Computed values

compound & space group & case & functional & remark & result \\
\hline
NaYSeTe & I212121 & - & GGA-PBEsol & doubtful: it relaxed to a cell whose proportions differ from the given one's by over 8% & mean atomic volume 31.3 Å3/atom \\
FrAu2CuSe2 & C2/m & - & r²SCAN & - & harmonic mean of the directional hole effective masses 0.503 mₑ \\
Ir4P4Te3S & R3 & (0001) plane strained biaxially by +1.5% & GGA-PBEsol & - & elastic strain energy 7.069 meV per atom; half-trace of the in-plane stress tensor (compression negative) 4.212 GPa \\
GaAl3SeTe5 & Pm & - & rev-vdW-DF2 & - & average DOS within approximately ±0.2 eV of the Fermi level 0.048 states/eV per atom \\